r2SCAN predicts that a (310) slab of Ta<sub>2</sub>NbB<sub>2</sub> in Cmmm has an E<sub>surf</sub> of 3.50 J/m².
r²SCAN+U gives Tl<sub>2</sub>VO<sub>3</sub> in Pnma an E<sub>form</sub> of -1.68 eV/atom.
r²SCANh gives α-BIBO an E<sub>form</sub> of -2.31 eV/atom.
r²SCAN with the coupling to phonons gives TmGaSi in I4<sub>1</sub>md a r2SCAN Sommerfeld coefficient of 1.10 mJ/(mol K²).
r²SCAN+rVV10 gives a (0001) slab of Cs<sub>2</sub>PtIr<sub>2</sub>Te<sub>6</sub> in P-31m an E<sub>surf</sub> of 0.29 J/m².
PBE0 gives beryllium dichloride (BeCl<sub>2</sub>) in P2<sub>1</sub>3 a calculated min. direct gap of 6.58 eV, a ρ of 2.15 g/cm3 and a formation energy with respect to competing phases of 105 meV per atom. In the lab, BeCl2 (orthorhombic, Ibam) shows a density of 1.9 g/cm³ (298 K).
Boltzmann equation in the hybrid HSE06 gives AlSiCN in P3m1 (temperature: 300) a directionally averaged HSE06 κ<sub>L</sub> at 300 K of 313.5 W/mK, a phonon thermal conductivity κ<sub>ph</sub> in the direction where it is lowest, from the Boltzmann equation with HSE06 at 300 K of 240.40 W/mK, a max/min LTC anisotropy at 300 K (DFT-HSE06 + BTE) of 1.46, a mode-averaged relative phonon linewidth ⟨Γ/ω⟩ (HSE06 + BTE, 300 K) of 0.19 % and a relative weight of the Wigner coherence term in κ<sub>lat</sub> at 300 K (BTE with the HSE06 hybrid functional) of 0.02 %.
r²SCAN+U gives Na<sub>2</sub>V<sub>3</sub>O<sub>7</sub> in P-31c a rigidity modulus of 31 GPa and a tensile modulus of 78 GPa.
r2SCAN predicts that CdIn7Ga2ON9 in P1 has a calculated min. direct gap of 0.28 eV.
r2SCAN gives Cs<sub>2</sub>HfTaON<sub>3</sub> in Pbca a net magnetic moment μ of 0.00 μ_B/atom.
r2SCAN gives a (111) slab of LiNi<sub>2</sub>Si in Fm-3m (nonmagnetic calculation) an E<sub>surf</sub> of 1.50 J/m².
HSE06 predicts that Ba<sub>6</sub>Gd<sub>2</sub>Mo<sub>3</sub>O<sub>18</sub> in R-3 has a calculated min. direct gap of 3.38 eV.